Calculated properties

When a Zn atom (neighbours O at 1.95, 1.96 and 1.98 Å; nearest metal Zn at 2.64 Å; 2.03 Å from the defect) at an O vacancy holding one H (charge 0; as H on metal; the missing O was bonded to 1 In and 3 Zn; nearest metals Zn at 2.0 Å, Zn at 2.3 Å, Zn at 2.3 Å, In at 2.4 Å and Zn at 2.7 Å) in a-InZnO (In:Zn = 1:2) is calculated with LAK on r2SCAN geometries (remark: not checked against measurements; a learned potential made the glass; it may ionize in a larger cell; the isotropic part lacks core polarization; this form is never the stable one in HSE06), the isotropic ⁶⁷Zn hyperfine coupling is 217 MHz, the principal ⁶⁷Zn hyperfine value (smallest in size) is 205 MHz, the principal ⁶⁷Zn hyperfine value (middle in size) is 209 MHz and the principal ⁶⁷Zn hyperfine value (largest in size) is 239 MHz.
When the Li-Be pair (Li$_{i}$–Be$_{Ga}$) in β-Ga$_2$O$_3$ (charge 0, on the Ga site with 4 O at 1.84 to 1.87 Å, atom: Be with 3 O at 1.55 to 1.59 Å and 1 Li at 2.27 Å, part of the defect) is calculated with r2SCAN ΔSCF (remark: such values missed their lab check, which had only other elements; functionals differ on Be's initial-state shifts), the initial-state part of the Be 1s shift (relative to Be on Ga's site at charge -1) is 0.33 eV and the final-state (screening) part of the Be 1s shift (relative to Be on Ga's site at charge -1) is 0.16 eV.